{"compound": "amorphous SiO2 with 4.1 OH/nm²", "system": "reaction [C8H17O3P]H* + MoCl5 → [C8H17O3P]MoCl4* + HCl at a full inhibitor layer of octylphosphonic acid (bound by OctPO3H2 + OH* → PC8H18O3* + H2O; 4.1 per nm²), 1.45 nm² slab cell, gas phase at 10 Pa", "method": "transition-state theory on r²SCAN+rVV10", "remark": "not checked against measurements; a higher saddle may lie on the way; no saddle was found; one patch of a glass that a learned potential made; the products lie above the transition state; the slab has a lower form; with estimated vibrations", "log10 of the net turnover frequency in s⁻¹ at 250 °C, neglecting competing reactions": -9.2, "log10 of the net turnover frequency in s⁻¹ at 400 °C, neglecting competing reactions": -7.2, "log10 of the net turnover frequency in s⁻¹ at 550 °C, neglecting competing reactions": -5.9}
{"compound": "Cu(111) (clean surface)", "system": "reaction Ta(NtBu)(NMe2)3 → C10H26N4Ta* + H* (by C-H scission; Ta(NtBu)(NMe2)3 = (tert-butylimido)tris(dimethylamido)tantalum) at a full inhibitor layer of aniline (bound by aniline → C6H6N* + ½ H2; 5.4 per nm²), less one molecule per cell,, 1.48 nm² slab cell, gas phase at 10 Pa", "method": "transition-state theory on r²SCAN+rVV10", "remark": "not checked against measurements; with estimated vibrations", "activation energy for reaction out of the adsorbed state from the Arrhenius equation at 250 °C [eV]": 1.69, "lg(A/s⁻¹) for the forward reaction of the adsorbed reactant, T = 250 °C": 11.1, "log10[k(250 °C)/s⁻¹] for the adsorbed precursor state reacting": -5.2, "log10 γ (γ = reaction probability per collision) at 250 °C": -19.3}
{"compound": "amorphous HfO2 with 6.7 OH per nm²", "system": "bis(cyclopentadienyl)cobalt adsorbed, 1.19 nm² cell", "method": "optB88-vdW//r²SCAN+rVV10", "remark": "not checked against measurements; one patch of a glass that a learned potential made", "molecular adsorption energy, E(surface + molecule) − E(surface) − E(molecule) [eV]": -1.16}
{"compound": "clean (100) surface of TiN", "system": "reaction Y(MeCp)3 → C18H20Y* + H* (by C-H scission, on the surface's metal atoms; Y(MeCp)3 = tris(methylcyclopentadienyl)yttrium), 1.16 nm² slab cell, gas phase at 10 Pa", "method": "transition-state theory on rev-vdW-DF2//r²SCAN+rVV10", "remark": "this method missed its lab check on sticking probabilities; assumes that the H is carried off", "log10 of the net turnover frequency in s⁻¹ at 150 °C, neglecting competing reactions": -2.8, "log10 of the net turnover frequency in s⁻¹ at 250 °C, neglecting competing reactions": -2.4, "log10 of the net turnover frequency in s⁻¹ at 350 °C, neglecting competing reactions": -2.2, "log10 of the net turnover frequency in s⁻¹ at 450 °C, neglecting competing reactions": -2.0}
{"compound": "W(110) (clean surface)", "system": "reaction W-[C4H11Si]* + HfCl4 → W-HfCl3* + [C4H11Si]Cl at a full inhibitor layer of butylsilane (bound by SiH3(nBu) → SiC4H11* + ½ H2; 4.7 per nm²), 1.48 nm² slab cell, gas phase at 10 Pa", "method": "transition-state theory on r²SCAN+rVV10", "remark": "not checked against measurements; from a constrained structure, not a true saddle; the final products' energy is unknown; with estimated vibrations", "log10 of the net turnover frequency in s⁻¹ at 150 °C, neglecting competing reactions": -34.6, "log10 of the net turnover frequency in s⁻¹ at 250 °C, neglecting competing reactions": -28.3, "log10 of the net turnover frequency in s⁻¹ at 350 °C, neglecting competing reactions": -23.9}
{"compound": "Ru(0001) (clean surface)", "system": "reaction [C6H17N2Si]* + Ru(PhEt)(Et-chd) → [C6H17N2Si]Ru(PhEt)* + Et-chd (Ru(PhEt)(Et-chd) = (1-ethyl-1,4-cyclohexadiene)(ethylbenzene)ruthenium) at a full inhibitor layer of bis(dimethylamino)dimethylsilane (bound by SiMe2(NMe2)2 → SiC6H17N2* + ½ H2; 1.9 per nm²), 1.57 nm² slab cell, gas phase at 10 Pa", "method": "transition-state theory on rev-vdW-DF2//r²SCAN+rVV10", "remark": "not checked against measurements; the separated products may be too high; with estimated vibrations", "log10 k in s⁻¹ for the product desorption step at 250 °C": 10.0}
{"compound": "Co(0001) (clean surface)", "system": "reaction [C2H5O]* + MoCl5 → Cl* + [C2H5O]MoCl4* at a full inhibitor layer of ethanol (bound by EtOH → C2H5O* + ½ H2; 5.4 per nm²), 1.47 nm² slab cell, gas phase at 10 Pa", "method": "transition-state theory on optB88-vdW//r²SCAN+rVV10", "remark": "not checked against measurements; from a constrained structure, not a true saddle; its electronic state is in doubt; the adsorbed precursor is ionized, so this holds only at about one per cell; the rate leaves out the wait in a deeper state, so may be far too fast; the top may be a constrained point on the way into the layer; with estimated vibrations", "log10[k(400 °C)/s⁻¹] for the adsorbed precursor state reacting": 8.0}
{"compound": "copper native-oxide model Cu2O(100) (5.6 bridging OH nm⁻²) with the O-WF5* formed by O-H* + WF6 → O-WF5* + HF", "system": "H2 adsorbed, slab cell with a surface area of 1.43 nm²", "method": "HSE06-D3(BJ)//r²SCAN+rVV10", "remark": "not checked against measurements", "molecular adsorption energy, E(surface + molecule) − E(surface) − E(molecule) [eV]": -0.11}
{"compound": "amorphous Al2O3 with 7.2 OH per nm²", "system": "reaction O-H* + SiMe2(C2H4CF3)(NMe2) → O-SiMe2(C2H4CF3)* + HNMe2 (SiMe2(C2H4CF3)(NMe2) = (dimethylamino)dimethyl(3,3,3-trifluoropropyl)silane), 1.11 nm² cell, gas at 10 Pa", "method": "transition-state theory on HSE06-D3(BJ)//r²SCAN+rVV10", "remark": "r2SCAN+rVV10 missed its lab check on sticking probabilities; a higher saddle may lie on the way; one patch of a glass that a learned potential made; the saddle covers only part of the step; the slab has a lower form", "log10 kr (reverse reaction, kr in s⁻¹) at 250 °C": -4.5}